First-principles data

ZnSiN2 (P-6m2), external pressure of 12 GPa / PBE+D4 / volume per atom 10.5 Å3/atom
BiRu2AsO6 (R3), -0.5% (0001) biaxial strain / GGA-PBEsol / volume per atom 11.5 Å3/atom
KPb2Br5 (I4/mcm) / r²SCAN / volume per atom 32.2 Å3/atom
Ta5Al2C3 (R-3m), -2% biaxial strain in the (0001) plane / GGA-PBE / DOS within ~0.2 eV of E_F 0.156 states/eV per atom / E(ε) − E(0) 16.36 meV per atom / direction-averaged in-plane stress σ_ip (positive for tension) -9.808 GPa
Pb3O2S (P-3m1) / MACE-MPA-0 (machine-learned potential) / minimum optical phonon frequency ω_min at the Γ point (imaginary modes negative) -136.2 cm⁻¹
WC-type VN (P-6m2) / GGA-PBEsol / bulk modulus K 363 GPa [observed: VN (B1, Fm-3m): bulk modulus = 268 GPa (film on MgO substrate, may not reflect bulk value)]
La2YLuO6 (P21/c) / GGA-PBE / electron effective mass m* 2.32 m_e
Cd2OSe (R-3m) / SevenNet-0 (machine-learned potential) / volume per atom 18.0 Å3/atom
WTi3Si2Ge2 (Pm) / GGA-PBEsol / formation energy per atom -0.41 eV per atom
TiNb3Al2C2 (P3m1), -1.2% (0001) biaxial strain / GGA-PBEsol (remark: doubtful) / E(ε) − E(0) 4.679 meV per atom
Rb4HCl3 (P4/mmm), -0.5% (100) biaxial strain / PBE0@PBE / calculated band gap 5.05 eV
AlCl3, atomically thin sheet / r²SCAN / electron affinity (EA) 1.93 eV